Simulation summary

| compound | case | theory | remark | result |
|---|---|---|---|---|
| N out-diffusion at the Rh(110) surface | N coverage 1.6 nm⁻², lowest-energy subsurface site (depth ≤ 2.15 Å) → lowest-energy adsorption site | RPBE on rescaled rev-vdW-DF2 geometries | not checked against measurements; not the effective barrier, as the route passes a lower minimum that would trap the atom | ETS − EIS without zero-point energy 0.03 eV |
| SiMe3(NMe2) adsorbed on GaN(0001), with three F for every four top Ga atoms | coverage 0.95 per nm², intact | HSE06-D3//r²SCAN+rVV10 | not checked against measurements; the slab has an unscreened polarization field; a bond of the surface opens | adsorption energy, negative when adsorption is favourable -2.06 eV |
| pristine Cu(111) surface | reaction SiCl4 → SiCl3* + Cl* (dissociative adsorption), surface supercell of 0.88 nm² | r²SCAN+rVV10 | - | net Bader charge of the reacting Si atom at the saddle point 2.63 e; net Bader charge of the reacting Cl atom at the saddle point -0.72 e |
| an O vacancy with added 2 H near the interface of monoclinic HfO2(001) on amorphous SiO2 | 0.2 Å into the monoclinic HfO2 from interface 1 | HISS | one site in one model; not checked against measurements | total detachment energy of 2 H to free atoms at unchanged charge state 0 5.61 eV; total detachment energy of 2 H to free atoms at unchanged charge state -1 5.58 eV; total detachment energy of 2 H to free atoms at unchanged charge state -2 6.26 eV; binding energy (positive if bound) relative to 2 free H atoms (Fermi level at the CBM of monoclinic HfO2) 6.26 eV |